With r2SCAN+rVV10, we obtain for a surface Mg atom (bonded to 5 O, and to N of the adsorbate; 0.2 Å above the adsorbate-free surface's top heavy atom; one of 3 alike) beside intact adsorbed Sn(NMe2)4 on clean (100)-oriented MgO surface (coverage 0.71 per nm²) a Mg-O bond length (min) of 2.07 Å, a longest Mg–O bond length of 2.26 Å and a magnesium–nitrogen bond distance to the adsorbate of 2.27 Å.